r2SCAN+U gives Cs3 Ni1 O6 [No. 5] a volume of 24.8 Å³/atom.

r2SCANh gives O4 Ta1 Ti1 [No. 12] a volume of 11.1 Å³/atom.

r2SCAN+rVV10 predicts that K2CrBr4 [Cmce] has a volume of 31.4 Å³/atom.

PBE predicts that In1 Na3 Rb2 S4 [No. 132] has a volume of 29.8 Å³/atom.